First-principles data

Within ωB97M-V/C-PCM//B3LYP-D4, the H3PO4-induced splitting of the Si–N bond in a water-solvated silicon nitride cluster (SiF3-NHSi(NH2)3) (3 extra explicit H2O, [etchant] = 1 M, second alternative to the lowest path found, associative) (remark: this method missed its lab check; ωB97M-V's Si-N barriers are far below those from measured etch rates) is found to have a Gibbs energy barrier at 25 °C (largest rise from the reactants or any minimum reached first) of 59.5 kJ/mol.

Ga on Zn's site next to a vacancy of Zn in wurtzite ZnO (P63mc) (net spin 2 μB at charge +1 and 1 μB at charge 0) was studied in DD-r²SCAN (remark: the carrier changes its orbital on the way; from an extrapolated curve; such barriers missed their lab check, and real ones can be far lower), where its classical capture barrier from the configuration-coordinate curves (electron capture at charge +1) equals 0.47 eV and its classical capture barrier from the configuration-coordinate curves (hole capture at charge 0) equals 0.01 eV.

Within DFT (r2SCAN), orthorhombic Pca2₁ Hf0.5Zr0.5O2 (epitaxial constraint: polar phase (101), biaxial strain -1%, orientation of lowest energy for this phase, 1 SQS, Hf16Zr16O64) (remark: not checked against measurements) is found to have an energy relative to the polar Pca21 film of 0.0 meV per formula unit.

An In atom (bonded to 5 O; 2.71 Å from the defect) at interstitial H (charge -1; as H on metal; nearest metals Zn at 1.6 Å, In at 2.0 Å, In at 2.7 Å, Ga at 3.1 Å and In at 3.4 Å) in amorphous 3:1:1 indium-gallium-zinc oxide was studied in HSE06 on r²SCAN geometries (remark: such values missed their lab check, which had only other elements; a learned potential made the glass; usually not the lowest form at this charge), where its quadrupole coupling C_Q of ¹¹⁵In equals 298 MHz.

Within HSE06 ΔSCF on r²SCAN+rVV10 geometries, a surface Ge atom (bonded to 3 Ge, and to O of the adsorbate; level with the adsorbate-free surface's top heavy atom) beside reacted atomic O (turned into OH (with H from the slab, on Ge)) on germanium (100) surface in the 2×1 reconstruction with one hydrogen atom bonded to each dimer atom (surface coverage 0.78 nm⁻²) (remark: a 3p hole stands in for the 3d one; other products may be lower) is found to have a core-level Ge 3d5/2 binding energy (from the vacuum level of the adsorbate-free surface, calibrated to one measured line) of 34.23 eV and a core-level Ge 3d5/2 binding-energy shift (relative to the substrate's own line) of 0.53 eV.

Within hybrid DFT (HSE06), S on O's site next to a vacancy of Ga in β-Ga2O3 (C2/m) (on the Ga site with 4 O neighbours at a mean 1.84 Å and the O site with 3 Ga neighbours at a mean 1.91 Å, net spin 1 μB at charge -2 and 0 μB at charge -3) (remark: one charge is never the lowest (negative U); such values missed their lab check) is found to have a relaxation energy (charge -2, from the geometry of charge -3) of 1.00 eV, a Huang Rhys factor (charge -2, from the geometry of charge -3) of 27, an effective phonon energy (charge -2, along the -2/-3 configuration coordinate) of 31 meV, a relaxation energy (charge -3, from the geometry of charge -2) of 1.00 eV, a Huang Rhys factor (charge -3, from the geometry of charge -2) of 27 and an effective phonon energy (charge -3, along the -2/-3 configuration coordinate) of 30 meV.

An O atom (bonded to 4 Zn; 2.76 Å from the defect) at interstitial H (charge -1; as H on metal; nearest metals In at 1.8 Å, Zn at 1.9 Å, Zn at 2.1 Å, In at 2.9 Å and In at 2.9 Å) in a-In-Zn-O (cation ratio In:Zn = 1:2) was studied in DFT (r2SCAN) (remark: such values missed their lab check; a learned potential made the glass; usually not the lowest form at this charge), where its quadrupole coupling C_Q of ¹⁷O equals -2.10 MHz and its field-gradient asymmetry η equals 0.70.

the product complex of the gas-phase protolysis Ru(CH3)Cp(CO)2 + HCl → Ru(CH3)Cl(CO)2 + CpH (singlet state) was studied in ωB97X-D3(BJ), where its entropy at 298 K and 1 bar relative to the separated reactants equals -124.9 J/(mol K) and its total Hirshfeld charge on the first reactant's atoms equals 0.30 e.

Within PBE0-D3(BJ)/SMD//B3LYP-D4, the aqueous cleavage of the Si-O bond of Si(OH)3-OSn(OH)3 (a cluster model of a silicate of Sn) by H3PO4 (3 further explicit waters, etchant at 1 mol/L, associative path) (remark: this method missed its lab check; the change with temperature is unreliable; the metal has fewer neighbors than in many solids, so may react far more easily than its film; the metal may hold too few waters; forms with a further bridge, which can be much lower, were left out) is found to have a log10 of the Eyring rate per bond in s⁻¹ (80 °C, 1 mol/L of etchant) of 4.2 and a log10 of the Eyring rate per bond in s⁻¹ (160 °C, 1 mol/L of etchant) of 5.7.

the reaction Hf(MeCp)* → Hf(cyclo[C(CH2)CHCHCHCH])* + H* on Hf/N-terminated HfN(100) was studied in optB88-vdW//rev-vdW-DF2 (remark: the same calculation in rev-vdW-DF2 missed its lab check; the barrier may be too low, as DFT didn't follow the whole path), where its activation barrier from the adsorbed reactant equals 0.84 eV.

W5Si3 (I4/mcm) (W5Si3-type structure, in tension along [001], other stresses relaxed) was studied in DFT (r2SCAN) (remark: past the first instability in r2SCAN), where its transverse strain (along [100], at 22.5% tensile strain) equals -4.4 %, its transverse strain (along [100], at 25% tensile strain) equals -4.7 %, its transverse strain (along [100], at 27.5% tensile strain) equals -5.0 %, its transverse strain (along [100], at 30% tensile strain) equals -5.3 %, its transverse strain (along [100], at 32.5% tensile strain) equals -5.6 % and its transverse strain (along [100], at 35% tensile strain) equals -5.8 %.

A pair made of Mg substituting for Al and Hf substituting for Al in rhombohedral lanthanum aluminate (#167) (defect charge of 0) was studied in DFT (r2SCAN) (remark: such values missed their lab check), where its initial-state O 1s binding-energy shift from the perfect crystal (one atom 0.4 Å from the defect's centre) equals 0.06 eV, its initial-state O 1s binding-energy shift from the perfect crystal (mean over 2 atoms 2.6 Å from the defect's centre, the lower in value of 2 sorts there) equals -0.33 eV, its initial-state O 1s binding-energy shift from the perfect crystal (mean over 2 atoms 2.6 Å from the defect's centre, the higher in value of 2 sorts there) equals 0.41 eV, its initial-state O 1s binding-energy shift from the perfect crystal (mean over 2 atoms 2.9 Å from the defect's centre) equals -0.42 eV, its initial-state O 1s binding-energy shift from the perfect crystal (mean over 2 atoms 3.0 Å from the defect's centre) equals 0.37 eV and its initial-state O 1s binding-energy shift from the perfect crystal (one atom 3.9 Å from the defect's centre, the lower in value of 2 sorts there) equals -0.34 eV.

hafnium disulfide (HfS2) (#164) (1T polytype, shearing of (0001) planes in the [1-100] direction, other stresses allowed to relax) was studied in r²SCAN+rVV10 (remark: the indices depend on the axes' setting, which may be turned 180° about c from the usual one), where its true shear stress (at 1.4% shear strain) equals 0.13 GPa, its true shear stress (at 3.5% shear strain) equals 0.30 GPa, its true shear stress (at 5.2% shear strain) equals 0.39 GPa, its true shear stress (at 6.1% shear strain) equals 0.41 GPa, its true shear stress (at 7% shear strain) equals 0.44 GPa and its true shear stress (at 8.7% shear strain) equals 0.45 GPa.

Rh(cyclo[CCHCHCHCH]) adsorbed on Al/Rh-terminated RhAl(110) precovered with 2.0 Al(CH3) per nm² (1.01 nm² cell) was studied in optB88-vdW//rev-vdW-DF2 (remark: the same calculation in rev-vdW-DF2 missed its lab check on clean surfaces; an adsorbed state may be short-lived), where its formation energy (against Rh(s), CH4(g) and H2(g)) equals 5.16 eV and its change in adsorption energy from the clean surface (positive if weaker) equals -1.12 eV.

gaseous CH2(SiH3)2 (name: 1,3-disilapropane) was studied in G0W0@ωB97X-D3(BJ)//ωB97X-D3(BJ), where its binding energy of occupied level 1 (counted from the highest, with levels of like energy grouped) equals 11.3 eV, its binding energy of occupied level 2 (counted from the highest, with levels of like energy grouped) equals 11.9 eV, its binding energy of occupied level 3 (counted from the highest, with levels of like energy grouped) equals 12.4 eV, its binding energy of occupied level 4 (counted from the highest, with levels of like energy grouped) equals 12.5 eV, its binding energy of occupied level 5 (counted from the highest, with levels of like energy grouped) equals 13.5 eV and its binding energy of occupied level 6 (counted from the highest, with levels of like energy grouped) equals 15.0 eV.

The reaction Si-Si + HCl → Si-Cl + H-Si of one molecule with one Si-Si bond in SiOₓ (amorphous, x = 1.75, cell formula Si40O70) (for cleavage of one 2.35 Å bond chosen for its low TS energy, with attack on Si bound to 3 O and 1 Si, the leaving-group Si joined to 3 O and 1 Si at 102°, 103° and 132° to the cleaved bond) was studied in r²SCAN+rVV10 (remark: this method missed its lab check on reaction energies; the glass is a bond-switching model), where its reaction energy (from the free gas and the empty glass, negative if favourable) equals 0.14 eV.

SiH2Cl2 adsorbed on Ru/Si-terminated CsCl-type RuSi(110) precovered with 3.1 PF3 per nm² (slab cell with a surface area of 0.97 nm²) was studied in rev-vdW-DF2 (remark: it may split as it lands), where its net Bader charge on the adsorbate equals 0.01 e, its work function change on adsorption equals 0.04 eV and its highest harmonic wavenumber of the adsorbate equals 1810 cm-1.

Within r²SCAN on HSE06 geometries, Ta substituting for Hf in ordered Hf0.5Zr0.5O2 (#7) (ferroelectric orthorhombic phase with alternating (001) planes of Hf and Zr, q = -2, S = 1/2, near-C1 symmetry) (remark: this charge is never the stable one) is found to have a net spin on all the Hf atoms of 0.11 electrons, a net spin on all the O atoms of 0.26 electrons, a net spin on all the Ta atoms of 0.57 electrons and a net spin on all the Zr atoms of 0.06 electrons.

Within RPBE//rev-vdW-DF2, the reaction MoH2Cp2* → MoHCp2* + H* on Mo(110) precovered with 10.3 CO per nm² (slab cell with a surface area of 1.75 nm²) (remark: any barrier to entering the layer is left out) is found to have an energy of the transition state relative to the gas-phase reactant of 2.94 eV.

Within RPBE, diffusion of the pair of substitutional P and a vacancy on Si sites along the coincidence interface of tetragonal MoSi2(110) with N-terminated TiN(111) (lattices matched 4:9 by surface cells, in-plane rotation 0.1°, TiN lattice strained to fit by 0.9% and 0.6%) (remark: the same calculation in r2SCAN missed its lab check; an idealized interface) is found to have a segregation energy from the same defect in bulk MoSi2 (negative if bound) of -1.18 eV.

Bi diffusion by exchange with a vacancy in rhenium (Re) (#194) (substituting for Re, as a complex with a vacant Re site) was studied in RPBE on r²SCAN geometries (remark: not checked against measurements), where its migration barrier (in all three dimensions) equals 1.98 eV, its top of the highest hop in which the guest moves (above the lowest guest-vacancy pair) equals 0.67 eV and its solute-vacancy binding energy (positive if they attract) equals 0.84 eV.

Sn substituting for La in hexagonal lanthanum oxide (#164) (overall spin moment 0 μB when the defect charge is +1, 1 μB when it is 0, metastable arrangement when it is 0) was studied in HISS (remark: one charge is never the lowest (negative U)), where its mass-weighted displacement ΔQ between the charge states (+1/0) equals 7.67 amu^½ Å and its largest displacement of an atom between the charge states (+1/0) equals 0.73 Å.

Within PBEsol at r²SCAN's lattice, a pair made of a H interstitial defect and Ti substituting for Hf in zircon-type hafnium silicate (charge 0, C1 symmetry, local vibrational mode: the highest of 3, mainly a stretch of O-H) is found to have a harmonic wavenumber of 3155 cm-1.

CFO adsorbed on the Rh (100) facet was studied in rev-vdW-DF2, where its shortest bond from adsorbate O to surface Rh equals 2.16 Å, its shortest bond from adsorbate C to surface Rh equals 2.06 Å, its O-C bond length within the adsorbate equals 1.33 Å and its C-F bond length within the adsorbate equals 1.36 Å.

The reaction O-Y(MeCp)2* + H2O → O-Y(MeCp)(OH)* + MeCpH (co-reactant's ligand exchange; following O-H* + Y(MeCp)3 → O-Y(MeCp)2* + MeCpH; the grafted Y is bonded to one O and one OH of the surface) on α-cristobalite SiO2(101) surface with 4.9 single silanol groups/nm² (A_cell = 1.63 nm²) was studied in transition-state theory on HSE06-D3(BJ)//r²SCAN+rVV10 (remark: r2SCAN+rVV10 missed its lab check on barriers; the products lie above the transition state), where its log10 of the rate of crossing the barrier in s⁻¹ (from the gas at 1 Torr, per free site, 200 °C) equals 3.5, its log10 of the rate of crossing the barrier in s⁻¹ (from the gas at 1 Torr, per free site, 300 °C) equals 3.3, its log10 of the rate of crossing the barrier in s⁻¹ (from the gas at 1 Torr, per free site, 400 °C) equals 3.1, its log10 of the rate constant of crossing the barrier in s⁻¹ (from the adsorbed state, 100 °C) equals 1.2, its log10 of the rate constant of crossing the barrier in s⁻¹ (from the adsorbed state, 200 °C) equals 3.5 and its log10 of the rate constant of crossing the barrier in s⁻¹ (from the adsorbed state, 300 °C) equals 5.0.

Within r²SCAN-D4/SMD//B3LYP-D4, aqueous Ti-O scission with H2O2 as the etching species (no O-O cleavage, Ti(OH)2F-OTi(OH)3 cluster for TiO2) (alternative path (not the lowest found) with the incoming ligand adding to the metal first, 3 extra explicit waters, 1 M etchant) (remark: this method missed its lab check; the metal has fewer neighbors than in many solids, so may react far more easily than its film; the metal may hold too few waters; ωB97M-V's barriers on metals are below measured ones; forms with a further bridge, which can be much lower, were left out) is found to have a Gibbs energy barrier at 25 °C (largest rise from the reactants or any minimum reached first) of 52.7 kJ/mol.

A Ga atom (neighbours O at 1.81, 1.88 and 1.97 Å; H at 1.56 Å; nearest metal Ga at 2.77 Å; 1.56 Å from the defect) at an O vacancy holding one H (charge -1; as H on metal; the missing O was bonded to 1 In and 2 Ga; nearest metals Ga at 2.0 Å, Ga at 2.2 Å, In at 2.3 Å, In at 2.8 Å and In at 3.5 Å) in a-In-Ga-O (cation ratio In:Ga = 1:1) was studied in HSE06 on r²SCAN geometries (remark: such values missed their lab check; a learned potential made the glass; metals trap two of the electrons, and in HSE06 such forms are almost never as stable as charge +1; includes a lasting rearrangement of the glass), where its quadrupole coupling C_Q of ⁷¹Ga equals 34.5 MHz and its field-gradient asymmetry η equals 0.60.

Within r²SCAN with HSE06 band edges, Fe substituting for Pb in orthorhombic perovskite lead zirconate (#55) (site 4g (4 × O at mean 2.50 Å), optimal growth conditions for the defect, Δμ(Fe) = -0.53 eV and Δμ(Pb) = 0 eV referenced to the elements) (remark: the defect may not keep this charge in a larger cell; not checked against measurements) is found to have a formation energy with Fermi level at valence band top (charge +4) of -0.68 eV.

vacant N site near the boundary between Si3N4 and GaN(1-100) (within a-Si3N4, 5.2 Å beyond interface 2, first shell of 3 Si) was studied in TASK (remark: one site in one model; shallow levels aren't counted; its rebonding leaves an atom further out short of a bond), where its stable charge with the Fermi level at the VBM of GaN equals 3 e and its stable charge with the Fermi level at the CBM of GaN equals 1 e.

A pair made of Mg substituting for Si and B substituting for Si in 4H-silicon carbide (#186) (Si_k–Si_k site pair, M(q = -2) = 1 μ_B, M(q = -3) = 0 μ_B, with the q = -3 state metastable) was studied in HISS (remark: the pair isn't bound at some charges; such values missed their lab check), where its emission width at 0 K (electron capture at charge -2) equals 0.48 eV and its emission width at 0 K (hole capture at charge -3) equals 0.46 eV.

Pca21-phase ZrO2 doped with 12.5% Y and 6.25% Ge (cation-site basis) and containing 3.12% compensating O vacancies (O-site basis) (no applied stress, one quasirandom Zr26Y4Ge2O62 supercell, single-domain homogeneous reversal by way of the T phase (P4_2/nmc)) was studied in r²SCAN+rVV10 (remark: not checked against measurements; the polar phase is strongly distorted; the tetragonal structure is distorted; the reversed state isn't stable), where its barrier to reach the tetragonal phase equals 9.5 meV per formula unit.

An In atom (bonded to 4 O at 2.00 to 2.47 Å and 1 N at 2.15 Å; bonded to the added N; 0.1 Å into the amorphous SiO2 from the interface) at an O vacancy with added N (charge 0; spin moment 1 μB; 1.3 Å into the amorphous InGaZnO4 from the interface) in a stack of a-SiO2/a-InGaZnO4 stack was studied in r²SCAN ΔSCF on HSE06 geometries (remark: atoms' shifts narrowly missed their lab check; one small model of the interface; the mean of any spin-split line), where its core-level In 3d binding-energy shift (relative to the same atom without the defect) equals -0.10 eV.